1. the reaction MoOCl4* → MoCl4* + O* on Mo(110) precovered with 5.3 NH per nm², 1.12 nm² cell: rev-vdW-DF2 (remark: this method missed its lab check on clean surfaces' barriers; the layer rearranges into a higher form than its reference, and a lower one may exist; a pose with a barely broken bond is lower; an adsorbed state may be short-lived; it may split as it lands) ETS − EIS, with the adsorbed reactant as initial state 0.13 eV
2. Ni(PF3)4* dissociation to Ni(PF3)3* + PF3* on Si-precovered NiSi(111) (Ni/Si termination, 13.0 Si adatoms nm⁻²), cell cross-section 1.54 nm^2: optB88-vdW//rev-vdW-DF2 (remark: the same calculation in rev-vdW-DF2 missed its lab check on clean surfaces' barriers; the surface itself rearranges; the search may have missed a lower arrangement of the layer) ETS − EIS, with the adsorbed reactant as initial state 0.69 eV, reverse activation barrier from the separately adsorbed products 1.10 eV, TS energy vs. gas-phase reactant -0.08 eV
3. CCHC(C)CHCCHC* → CCHC(C)CHC* + CHC* on Ru(10-11): r2SCAN+rVV10//rev-vdW-DF2 (remark: the same calculation in rev-vdW-DF2 missed its lab check) ETS − EIS, with the adsorbed reactant as initial state 0.93 eV
4. Br transfer to the surface (MoBr2* → MoBr* + Br*) on the Si-terminated (112) slab of tetragonal MoSi2 with a preadsorbed O layer of 12.1 atoms nm⁻², cell cross-section 1.24 nm^2: r2SCAN+rVV10//rev-vdW-DF2 (remark: the same calculation in rev-vdW-DF2 missed its lab check on clean surfaces' barriers; the surface itself rearranges; a bond is so stretched that an adsorbate may be little more than its pieces; the layer has a lower arrangement that the search missed; the saddle has no imaginary mode on a rigid slab; may include a further rebuilding of the surface) ETS − EIS, with the adsorbed reactant as initial state 0.83 eV
5. reaction Ti(N(CH3)2)4* → Ti(CH3NCH2)(N(CH3)2)3* + H* on Si-terminated TiSi(210) (axes b < c < a): RPBE//rev-vdW-DF2 (remark: the reactant is unbound in this method, so this means little) ETS − EIS, with the adsorbed reactant as initial state 0.77 eV
6. cleavage of CH2NH2* into CH2* and NH2* on IrSi(011) terminated by Si (axis convention b < a < c): RPBE//rev-vdW-DF2 ETS − EIS, with the adsorbed reactant as initial state 0.70 eV
7. decomposition of surface-bound C2H2 to 2 surface-bound CH fragments on aluminum/iridium-terminated IrAl(110): RPBE//rev-vdW-DF2 ETS − EIS, with the adsorbed reactant as initial state 2.02 eV, TS energy vs. gas-phase reactant -0.05 eV
8. reaction Al(CH3CH(CH2)CH3)(dmap)* → Al(dmap)* + CH3CH(CH2)CH3* on Al-terminated θ-CuAl2(001), dmap: 1-dimethylamino-2-propoxide: r2SCAN+rVV10//rev-vdW-DF2 (remark: the same calculation in rev-vdW-DF2 missed its lab check) ETS − EIS, with the adsorbed reactant as initial state 0.60 eV
9. MoO2Br_ads → MoO2_ads + Br_ads on silicon-terminated Mo3Si(110): optB88-vdW//rev-vdW-DF2 (remark: the same calculation in rev-vdW-DF2 missed its lab check) ETS − EIS, with the adsorbed reactant as initial state 0.75 eV
10. the reaction cyclo[CCH2CH2CHCCHCH2CH]* → cyclo[CCCH2CH2CCHCH2CH]* + H* on Ir(111): RPBE//rev-vdW-DF2 ETS − EIS, with the adsorbed reactant as initial state 0.36 eV
11. CHCCH* → CHC* + CH* on Rh(211): r2SCAN+rVV10//rev-vdW-DF2 (remark: the same calculation in rev-vdW-DF2 missed its lab check; DFT didn't follow the whole path; the slab's lower magnetic state isn't used) ETS − EIS, with the adsorbed reactant as initial state 0.59 eV
12. OSiO_ads → SiO_ads + O_ads on silicon-terminated CoSi2(111): r2SCAN+rVV10//rev-vdW-DF2 (remark: the same calculation in rev-vdW-DF2 missed its lab check) ETS − EIS, with the adsorbed reactant as initial state 1.57 eV